Compound	Space group	Theory	Density of states within about 0.4 eV of the Fermi level [states/eV per atom]
Ir6ZnAl5	Cmmm	hybrid DFT (HSE06)	0.090